First-principles data

| crystal | space group | case | functional | result |
|---|---|---|---|---|
| Ba4LaRu3O12 | C2/m | - | r2SCAN | atomic volume 15.2 A^3/atom |
| ordered W0.5Mo0.5O3 | Amm2 | positive charge carriers (holes) | HSE06 with spin–orbit coupling | peak thermoelectric power factor per relaxation time at 300 K 32 ×10¹⁰ W/(m K² s); peak thermoelectric power factor per relaxation time at 600 K 62 ×10¹⁰ W/(m K² s); peak thermoelectric power factor per relaxation time at 900 K 85 ×10¹⁰ W/(m K² s) |